{"compound": "monoclinic P21/c ZrO2 with 6.25% cation-site Ag doping and 4.69% of O sites vacant for charge compensation", "system": "σ = 0, single SQS configuration, Zr30Ag2O61", "method": "r²SCAN+rVV10", "Born effective charge Z* of Ag (average) [e]": 1.21, "Born effective charge Z* of Zr (average) [e]": 5.26, "Born effective charge Z* of O (average) [e]": -2.63}